Computed values

## 4H-SiC, point defect Mo_Si, 4H polytype, charge -1, spin 3/2, on the quasi-cubic site of Si, about Cs symmetry, nucleus: Si with 4 C at 1.85 to 1.89 Å, 3.11 Å from the atom with the most spin, mean of 2 alike
PBEsol on HSE06 geometries results
remark: the isotropic part lacks core polarization
²⁹Si isotropic hyperfine coupling constant: -27.7 MHz
silicon-29 dipolar hyperfine coupling constant (A∥ − A_iso)/2: -0.98 MHz

## diamond cubic Si in Fd-3m, Au on Si's site next to Sb on Si's site, charge 0, spin 1, about C3v symmetry, nucleus: Si with 3 Si at 2.31 to 2.35 Å and 1 Au at 2.39 Å, 2.39 Å from the atom with the most spin, mean of 3 alike
PBEsol on HSE06 geometries results
remark: the ground state is unsure; the isotropic part lacks core polarization
²⁹Si isotropic hyperfine coupling constant: -35.5 MHz
silicon-29 dipolar hyperfine coupling constant (A∥ − A_iso)/2: -11.9 MHz

## HfSiO₄ in I4₁/amd, No. 141, Al_Si-Ti_Hf pair, charge 0, spin 1/2, about Cs symmetry, nucleus: Si with 4 O at 1.63 Å, 3.19 Å from the atom with the most spin
DD-PBE0 on HSE06 geometries results
remark: the isotropic part lacks core polarization
²⁹Si isotropic hyperfine coupling constant: 1.96 MHz
silicon-29 dipolar hyperfine coupling constant (A∥ − A_iso)/2: -0.36 MHz

## β-Si₃N₄ in P6₃/m, No. 176, B_Si-Si_N pair, charge +1, spin 1/2, on the N site with 3 Si at a mean 1.73 Å, about C1 symmetry, nucleus: Si with 3 N at 1.70 to 1.73 Å and 1 Si at 2.21 Å, 2.21 Å from the atom with the most spin
DD-PBE0 on HSE06 geometries results
remark: the isotropic part lacks core polarization
²⁹Si isotropic hyperfine coupling constant: -26.3 MHz
silicon-29 dipolar hyperfine coupling constant (A∥ − A_iso)/2: -3.61 MHz